First-principles data

With r2SCAN+rVV10, we obtain for the ligand transfer F* + HBr → Br* + HF, which hands Br to a top Hf atom (originally bonded to 6 F) on (100) surface of HfF4 (simulation cell with a 1.52 nm² cross-section parallel to the surface) an equilibrium length of the newly formed Br-Hf bond in the optimized product structure of 2.45 Å.